| compound | case | functional | remark | result |
|---|---|---|---|---|
| O-site F in amorphous Ga-Zn mixed oxide ([Ga]:[Zn] = 2:1) | O site, first coordination shell in the undefected structure: 3 Ga at 1.84, 1.86, 1.89 Å | HSE06 | a learned potential made the glass; not checked against measurements; one site in one model; includes a lasting rearrangement of the glass | transition level (+/-) below Ec -0.37 eV |
| Si(100)-(2×1), with one H on each dimer atom | etch step (*O)(*Si)(*SiH)SiH + HCl(g) → (*O)(*SiH)SiHCl + *SiH (HCl breaking the Si-Si back bond; O inserted in one of its back bonds), 1.18 nm² cell | transition-state theory on rev-vdW-DF2//r²SCAN+rVV10 | r2SCAN+rVV10 missed its lab check on barriers | common logarithm of the rate in s⁻¹ per empty site for crossing the barrier from the gas at 1 Torr and 25 °C -17.4; common logarithm of the rate in s⁻¹ per empty site for crossing the barrier from the gas at 1 Torr and 250 °C -8.7; common logarithm of the rate in s⁻¹ per empty site for crossing the barrier from the gas at 1 Torr and 600 °C -4.0; log base 10 of the per-second reaction rate constant of the adsorbed species at 25 °C -10.7; log base 10 of the per-second reaction rate constant of the adsorbed species at 250 °C -1.1 |